Simulation summary

## zero-bias MIM junction of FE ZrO₂(001) (Pca2_1) with Mo(110) on both sides, 8 cation planes thick, bcc Mo strained to fit the film, abrupt single-domain model, polarization counted from cubic fluorite, with 1/2 O removed for each outermost cation at its top interface
PBEsol on r2SCAN+rVV10 geometries results
remark: not checked against measurements; such voltages were far off in lab checks, mostly with the wrong sign
built-in voltage Vbi (top minus bottom electron barrier, D = 0): -0.18 V

## zero-bias MIM junction of FE Hf₀.₅Zr₀.₅O₂(111) (Pca2_1) with Ru(0001) on both sides, 6 cation planes thick, ordered alloy, hcp Ru strained to fit the film, abrupt single-domain model, polarization counted from cubic fluorite, with Mo in place of the metal of the electrode's first plane at its top interface
LDA on r2SCAN+rVV10 geometries results
remark: not checked against measurements; such voltages were far off in lab checks, mostly with the wrong sign
built-in voltage Vbi (top minus bottom electron barrier, D = 0): -0.54 V

## zero-bias MIM junction of FE Hf₀.₅Zr₀.₅O₂(001) (Pca2_1) with W(110) on both sides, 8 cation planes thick, ordered alloy, bcc W strained to fit the film, abrupt single-domain model, polarization counted from cubic fluorite, with V in place of all the outermost cations and 1/2 O added for each outermost cation at its top interface
r2SCAN+rVV10 results
remark: not checked against measurements; sensitive to spin; such voltages were far off in lab checks, mostly with the wrong sign
built-in voltage Vbi (top minus bottom electron barrier, D = 0): 0.42 V

## a shorted capacitor of wurtzite Al0.67Sc0.33N (0001) between Mo(110) electrodes, 8 cation planes thick, ordered alloy with zigzag chains of the rarer cation, bcc Mo strained to fit the film, abrupt single-domain model, with Nb in place of the metal of the electrode's first plane at its top interface
PBEsol on r2SCAN+rVV10 geometries results
remark: not checked against measurements; such voltages were far off in lab checks, mostly with the wrong sign
built-in voltage Vbi (top minus bottom electron barrier, D = 0): -0.20 V

## a shorted capacitor of polar (Pca21) ZrO2 (111) between Ru(0001) electrodes, 6 cation planes thick, hcp Ru strained to fit the film, abrupt single-domain model, polarization counted from cubic fluorite, with 1/2 O removed and 1/2 F added for each outermost cation at its top interface
RPBE on r2SCAN+rVV10 geometries results
remark: not checked against measurements; such voltages were far off in lab checks, mostly with the wrong sign
built-in voltage Vbi (top minus bottom electron barrier, D = 0): -0.13 V

## orthorhombic (Pca2_1) Hf₀.₅Zr₀.₅O₂(001) ferroelectric capacitor with O-terminated RuO₂(100) electrodes at zero bias, 8 cation planes thick, ordered alloy, rutile RuO2 strained to fit the film, abrupt single-domain model, polarization counted from cubic fluorite, with 1/2 O added for each outermost cation at its top interface
RPBE on r2SCAN+rVV10 geometries results
remark: not checked against measurements; sensitive to spin; such voltages were far off in lab checks, mostly with the wrong sign
built-in voltage Vbi (top minus bottom electron barrier, D = 0): 1.34 V